Simulation summary

Q: What does DD-PBE0 on HSE06 geometries give for the (Fe_Ga–S_N) defect complex in wurtzite GaN (charge +1, spin 5/2, about C3v symmetry, nucleus: Ga with 4 N at 1.93 to 1.96 Å, 2.92 Å from the atom with the most spin, mean of 3 alike) (remark: the sign means little, as η is near 1)?
A: The quadrupole coupling eQVzz/h of ⁶⁹Ga is -10.1 MHz.

Q: What does DD-PBE0 on HSE06 geometries give for the Re_Ga defect in β-Ga₂O₃ (charge +2, spin 1, on the Ga site with 6 O at a mean 2.00 Å, about C1 symmetry, nucleus: Ga with 4 O at 1.81 to 1.92 Å, 3.41 Å from the atom with the most spin)?
A: The quadrupole coupling eQVzz/h of ⁶⁹Ga is 33.0 MHz and the net spin on the atom (in its Voronoi cell) is 0.007 electrons.